Within GFN1-xTB (tight binding), 2H graphite (C) (started as P63/mmc) is found to have an E − E(diamond structure) of 212.2 meV/atom.